First-principles data

Mo1 Nb1 Te8 W2 [Pm]
functional: r2SCAN+D3(BJ)-ATM
density of states within about 0.4 eV of the Fermi level: 0.287 states/eV per atom

B1 CdO, indium incorporated on the cadmium sublattice, 6.25% In doping
functional: DFT-LDA
density of states within about 0.4 eV of the Fermi level: 0.038 states/eV per atom

Si3C [Imm2], neutral Si vacancy (site 2 of 3), 40-atom cell
functional: GFN1-xTB (tight binding)
density of states within about 0.4 eV of the Fermi level: 0.141 states/eV per atom

Au1 Ge1 Li2 [F4̄3m], gallium incorporated on the gold sublattice, 1/8 substitution
functional: DFT (PBE)
remark: doubtful: the k-mesh, or the interpolation on it, may be too coarse
density of states within about 0.4 eV of the Fermi level: 0.225 states/eV per atom

C6 Si3 Ta1 Ti2 [P3m1]
functional: TPSS
remark: doubtful
density of states within about 0.4 eV of the Fermi level: 0.176 states/eV per atom

WReS2TeSe [Pm]
functional: vdW-DF
density of states within about 0.4 eV of the Fermi level: 0.411 states/eV per atom

Li1 Pd1 [P6̄m2], neutral vacancy on the lithium sublattice, 36 atoms/cell
functional: rSCAN
density of states within about 0.4 eV of the Fermi level: 0.296 states/eV per atom

As1 Ga1 In1 Sb1 [R3m], tin incorporated on the arsenic sublattice, 1/7 substitution
functional: DFT (PBEsol)
density of states within about 0.4 eV of the Fermi level: 0.140 states/eV per atom

Mo2 Si8 Ta1 Ti1 [C222]
functional: vdW-DF-cx
density of states within about 0.4 eV of the Fermi level: 0.372 states/eV per atom

Al1 Ru3 Si1 Y1 [P6̄m2], lutetium incorporated on the yttrium sublattice, 1/6 substitution
functional: DFT (PBE)
density of states within about 0.4 eV of the Fermi level: 0.928 states/eV per atom

rutile VO2 [P42/mnm], neutral Li interstitial, 24-atom cell
functional: DFT (PBEsol)
density of states within about 0.4 eV of the Fermi level: 0.491 states/eV per atom
spin polarisation near the Fermi level: 70.78 %
net spin moment of the cell: 8.943 μB
largest spin moment on one atom: 0.924 μB

kotulskite (PdTe)
functional: DFT (PBEsol)
density of states within about 0.4 eV of the Fermi level: 0.513 states/eV per atom

WAsBr [Pm]
functional: r2SCAN+D3(BJ)
density of states within about 0.4 eV of the Fermi level: 0.389 states/eV per atom

Mo1 S4 Ta1 [P3̄m1]
functional: PBE+D3(BJ)
remark: doubtful
density of states within about 0.4 eV of the Fermi level: 0.319 states/eV per atom

Hf1 N3 Zr2 [P3̄m1], niobium incorporated on the zirconium sublattice, 1/8 substitution
functional: WC
density of states within about 0.4 eV of the Fermi level: 0.329 states/eV per atom

Bi1 Cu2 Sn1 [P6̄m2]
functional: DFT (PBE)
remark: doubtful
density of states within about 0.4 eV of the Fermi level: 0.372 states/eV per atom

MnCuAl4 [I422], neutral Al-on-Cu antisite, 24-atom cell
functional: DFT (PBE)
density of states within about 0.4 eV of the Fermi level: 0.422 states/eV per atom
spin polarisation near the Fermi level: 32.20 %
net spin moment of the cell: 6.006 μB
largest spin moment on one atom: 1.631 μB

CuAg7Cd4 [P-3m1]
functional: PBE+D4
density of states within about 0.4 eV of the Fermi level: 0.339 states/eV per atom

Nb5 Sn2 V1 [P4̄m2]
functional: AM05
remark: doubtful
density of states within about 0.4 eV of the Fermi level: 1.103 states/eV per atom

A15 Cr₃Si
functional: DFT-LDA
density of states within about 0.4 eV of the Fermi level: 0.685 states/eV per atom

Ga1 La1 Mg1 [P31m], neutral vacancy on the magnesium sublattice, 27 atoms/cell
functional: DFT (r2SCAN)
density of states within about 0.4 eV of the Fermi level: 0.492 states/eV per atom

Co3 Cu3 Pt2 [P4̄m2], silver incorporated on the platinum sublattice (next to 8 Co and 4 Cu), 12.5% Ag doping
functional: DFT (PBEsol)
density of states within about 0.4 eV of the Fermi level: 1.004 states/eV per atom
spin polarisation near the Fermi level: -64.00 %
net spin moment of the cell: 23.23 μB
largest spin moment on one atom: 1.751 μB

Co1 Ni2 Si6 [Immm]
functional: DFT (PBEsol)
density of states within about 0.4 eV of the Fermi level: 0.171 states/eV per atom

Hf1 N3 Ti2 [P3̄m1], neutral vacancy on the nitrogen sublattice (next to 6 Ti), 24 atoms/cell
functional: DFT (r2SCAN)
density of states within about 0.4 eV of the Fermi level: 0.404 states/eV per atom

C54 TiSi₂, neutral vacancy on the silicon sublattice, 36 atoms/cell
functional: DFT (PBE)
density of states within about 0.4 eV of the Fermi level: 0.459 states/eV per atom

pyrite-type PdAs₂, neutral vacancy on the palladium sublattice, 24 atoms/cell
functional: DFT (PBE)
density of states within about 0.4 eV of the Fermi level: 0.442 states/eV per atom

B4 Fe2 Mo1 [Immm]
functional: DFT (PBEsol)
density of states within about 0.4 eV of the Fermi level: 0.541 states/eV per atom
spin polarisation near the Fermi level: -48.55 %
largest spin moment on one atom: 0.658 μB

Fe4 Ni1 [Fmmm]
functional: WC
density of states within about 0.4 eV of the Fermi level: 0.984 states/eV per atom
spin polarisation near the Fermi level: -5.38 %
largest spin moment on one atom: 2.419 μB

PdCoO₂ delafossite, neutral vacancy on the palladium sublattice, 28 atoms/cell
functional: DFT (PBE)
remark: doubtful
density of states within about 0.4 eV of the Fermi level: 0.465 states/eV per atom

Ta5NbC6 [P2/m], P substituting for C (site 3 of 4), 8.33% P
functional: RPBE
density of states within about 0.4 eV of the Fermi level: 0.310 states/eV per atom

Co4 Ge1 Si1 [Pmc2₁]
functional: DFT (PBE)
density of states within about 0.4 eV of the Fermi level: 0.910 states/eV per atom
spin polarisation near the Fermi level: -20.26 %
largest spin moment on one atom: 0.731 μB

Nb1 O4 V1 [I4₁md]
functional: DFT (PBEsol)
density of states within about 0.4 eV of the Fermi level: 0.408 states/eV per atom
spin polarisation near the Fermi level: 76.04 %
largest spin moment on one atom: 1.285 μB